Simulation summary

r2SCAN+rVV10 run on Pb3Po2I2 (C2/m) finished: field gradient Vzz (Po) = -10.4 ×10²¹ V/m², field gradient's asymmetry (Po) = 0.10, field gradient Vzz (I) = 11.3 ×10²¹ V/m², field gradient's asymmetry (I) = 0.05, quadrupole coupling size (I) = 189 MHz, highest NQR line (I) = 56.6 MHz
r²SCAN run on ordered Hf0.75Zr0.25N (P63/mmc) finished: interband ε2 (0.5 eV) = 92, interband ε2 (0.75 eV) = 94, interband ε2 (1 eV) = 65, interband ε2 (1.25 eV) = 33, interband ε2 (1.5 eV) = 23, interband ε2 (2 eV) = 10
r2SCAN+U run on Ni3Mo2O8(SeO3) (P-1) finished: Curie Weiss temperature = 10 K
r2SCAN+U run on Ca2MnAl2Si4BO16 (P-1) finished: formation energy = -3.07 eV per atom
r2SCAN shifted to the HSE06 gap run on K2LuIO6 (Fm-3m) finished: refractive index at long wavelengths = 1.84, electronic permittivity = 3.39, refractive index at 589 nm = 1.87, Abbe number = 43, onset of direct absorption at 1 per μm = 4.92 eV, calculated onset above band gap = 0.91 eV
r²SCAN run on intermetallic La4ZnGa3 (I4/mmm) finished: reflectance (450 nm) = 62 %, reflectance (550 nm) = 63 %, reflectance (633 nm) = 57 %, reflectance (650 nm) = 58 %
HSE06 run on Cs6Mn3Cl14 (P3) finished: sizes of the largest moments within atomic spheres (Mn) = 4.33 μB
r²SCAN run on La5Si2 (C2/c) finished: resistivity times mean free path along worst axis = 40.5 ×10⁻¹⁶ Ω m², spin polarisation of current = 12 %
r2SCAN+rVV10 run on ordered Cs1.5K0.5ThSe3 (C2/m) finished: formation energy = -1.81 eV per atom
r²SCAN run on NdTlP4O12 (P21/c) finished: electrons per atom (filled shells, Tl 6s) = 1.9, band centre from the valence band top (filled shells, Tl 6s) = -1.81 eV, electrons per atom (filled shells, Tl 6p) = 0.4, band centre from the valence band top (filled shells, Tl 6p) = -2.43 eV, electrons per atom (filled shells, Nd 5d) = 1.1, band centre from the valence band top (filled shells, Nd 5d) = -3.45 eV
r2SCAN+rVV10 shifted to the HSE06 gap run on C17H19ClN2S (Pc) finished: refractive index at long wavelengths = 1.76, electronic permittivity = 3.11, refractive index at 589 nm = 1.80, birefringence at long wavelengths = 0.155, birefringence at 589 nm = 0.171, Abbe number = 27
r²SCAN run on La5Mg4Zn4 (I4/m) finished: field gradient Vzz (Mg) = 0.48 ×10²¹ V/m², field gradient's asymmetry (Mg) = 0.46, quadrupole coupling size (Mg) = 2.31 MHz, highest NQR line (Mg) = 0.667 MHz, field gradient Vzz (Zn) = 3.00 ×10²¹ V/m², field gradient's asymmetry (Zn) = 0.70
r2SCAN + SOC run on AgCsSiAs2 (Cmme) finished: valence spin splitting = 0.00 meV, valence spin splitting coefficient α = 0.00 eV Å, conduction spin splitting = 0.00 meV, conduction spin splitting coefficient α = 0.00 eV Å
r²SCAN run on Ba7TiB6O18 (R-3) finished: gap slope with pressure = 24.8 meV/GPa, calculated gap slope with log volume = -1.64 eV, calculated least direct gap slope with log volume = -1.68 eV, hydrostatic bulk modulus = 66.2 GPa
r²SCAN run on TaNiAs2 (tantalum nickel arsenide) (P-3m1) finished: absorption of a small sphere in water (400 to 700 nm) = 14 μm²/μm³, absorption of a small sphere in water (700 to 1350 nm) = 5.1 μm²/μm³
HSE06 run on Tl2PbHfS4 (thallium lead hafnium sulfide) (C2/c) finished: calculated least direct gap = 2.34 eV, calculated band gap with spin-orbit coupling = 1.13 eV, calculated least direct gap with spin-orbit coupling = 2.09 eV